LDA gives Fe6PtAu (P4/mmm) a density of states within about 0.2 eV of the Fermi level of 1.215 states/eV per atom, a spin polarisation near the Fermi level of -29.74 % and a largest spin moment on one atom of 2.554 μB.